Task: estimate the HISS result for RuIn3 in #136 (under +1.2% shear between [001] and [110]).
Answer: computed VBM–CBM gap 0.6 eV